Computed values

r2SCAN+rVV10 run on Sn2Tl2Rb (104) (I4/mmm, tetragonal) finished: surface energy = 0.54 J/m²
r2SCAN run on ZrCu5 (F-43m), (210) surface finished: surface energy = 1.94 J/m²